First-principles data

Crystal, Case, Functional, Si-F Wiberg bond order (bond to the leaving group), Intrinsic atomic orbital charge on the central Si [e], Intrinsic atomic orbital charge on the leaving F [e], Si-O Wiberg bond order (new bond)
first intermediate in the aqueous cleavage of the Si-F bond of SiH3-F by water, "3 further explicit waters, in pure water, associative path; at this point: adduct", ωB97M-V/SMD//B3LYP-D4, 0.53, 1.07, -0.64, 0.19